First-principles data

Within DFT-r2SCAN, an In atom (with a share of the trapped electrons; neighbours O at 2.14, 2.18, 2.22 and 2.47 Å; nearest metal In at 2.93 Å; 1.75 Å from the defect) at an O vacancy (charge 0; the missing O was bonded to 2 In and 1 Zn; nearest metals In at 1.6 Å, In at 1.7 Å, Zn at 2.2 Å, Ga at 3.2 Å and Zn at 3.3 Å) in low-density a-InGaZnO4 model with ρ = 5.24 g·cm⁻³ (remark: not checked against measurements; a learned potential made the glass; with the core hole its sign may differ) is found to have an In 1s binding energy shift in the initial-state approximation, relative to the In mean in the pristine film of 0.31 eV and a ΔEB(In 1s, initial state) with respect to the same site in the defect-free cell of 0.55 eV.